Computed values

orthorhombic Ta3Nb3W4Mo4 in Cmmm by r²SCAN → heat of formation -0.1 eV/atom
monoclinic WTiMo2O8 in Cm by r²SCAN → average Mo-site bond length (first coordination sphere) 2.020 Å
hexagonal Mg2Ga2O5 in P63/mmc, using the Mg2In2O5 cell parameters by GGA-PBEsol (remark: doubtful) → hole eff. mass (directional harmonic avg.) 4.096 mₑ
monoclinic TiZn2Al5 in C2/m, +2% biaxial strain in (010), no Poisson relaxation by r²SCAN → avg. NN distance rNN 2.672 Å, shortest bond length from Al to its first coordination sphere 2.592 Å, maximum distance from Al to its first-shell neighbors 3.193 Å
rhombohedral ordered Hg0.2Cd0.8Te in R3m by r2SCAN+rVV10 (remark: doubtful: it includes the strain energy of another functional's geometry) → heat of formation -0.4 eV/atom
tetragonal In4Al2Sb3As3 in P-4m2 by GAM → G_VRH 24.85 GPa, E_VRH 61.56 GPa, elastic tensor component C11 76.13 GPa, elastic tensor component C12 14.40 GPa, elastic tensor component C13 27.28 GPa, elastic tensor component C33 62.97 GPa
orthorhombic Nb2AlSn3 in Fdd2 by r²SCAN → density ρ 7.170 g/cc, avg. NN distance rNN 2.846 Å, a 5.670 Å, lattice parameter b 18.96 Å, c-axis length 9.805 Å, average distance from the Al site to its 15 nearest neighbors 3.355 Å
monoclinic TiTeSe2 in Pm, uniaxial strain ∥ [100]: +1.2% by r2SCAN+D3(BJ) → volume per atom 23 Å³ per atom
orthorhombic CdMgSeTe in Pmn21 by HSE → theoretical direct gap Eg,dir 1.957 eV, hole eff. mass (directional harmonic avg.) 0.493 mₑ
Li2MoO4 in Fd-3m by PET-OMAD-S (machine-learned potential) → G_VRH 44.53 GPa, E_VRH 112.7 GPa, elastic tensor component C11 119.5 GPa, elastic tensor component C12 60.18 GPa, elastic tensor component C44 58.50 GPa, Poisson's ratio (Hill) 0.265
monoclinic Co3Ag2Cu in C2/m by SevenNet-0 (machine-learned potential) (remark: doubtful: it relaxed to a cell whose proportions differ from the given one's by over 8%; without LO-TO splitting) → maximum zone-center phonon frequency (no LO-TO splitting) 265 cm^-1
rhombohedral MnBiO in R-3m by GAM (remark: doubtful) → spin polarization near EF 6.12 %